First-principles data

Crystal  Symmetry  Case  Theory  Remark  Electronic density of states near the Fermi level (within about 0.2 eV) [states/eV per atom]
Li (elemental lithium)  -  thin (0001)-oriented layer, thickness: approx. 10 Å  PW91  -  0.515
W2MoN3  P-62m, #189  -  r²SCAN  doubtful  0.489
SrPtIn2  Cmcm, #63  -  PBE  -  0.440
NbTi(100) surface  Cmmm, #65  9.7 Å thick film  PBEsol  -  1.434
MoN (molybdenum mononitride)  I4/mmm, #139  (110) slab, 8.0 Å thick film  PBE  -  0.505
WC-type niobium(III) nitride(11-20) surface  P-6m2, #187  8.8 Å thick film  LDA  -  0.549
B2 IrAl  Pm-3m  (110) surface, 10.6 Å film  PBE  -  0.320
Ag2CuAl2(001) surface  Immm, #71  6.8 Å thick film  AM05  doubtful  0.500